Simulation summary

Calculations on the band of the O-H stretch of OH bonded to Hf and Si (one mode per cell) at the reacting site after the step Hf-O-H* + Ti(OMe)4 → Hf-O-Ti(OMe)3* + MeOH (earlier: HfCl4 binds at O-H and loses Cl as HCl, then H2O replaces the grafted group's Cl with OH, releasing HCl (three times)) on SiO₂(101) (α-cristobalite, 4.9 single silanols/nm²) (1.6 nm² supercell) with r2SCAN+rVV10 (remark: such values missed their lab check in r2SCAN+rVV10; the product may have lower forms) yield a harmonic frequency of 3706 cm⁻¹, an anharmonicity-corrected wavenumber (Morse model) of 3515 cm⁻¹ and a harmonic wavenumber after deuteration (H → D) of 2698 cm⁻¹.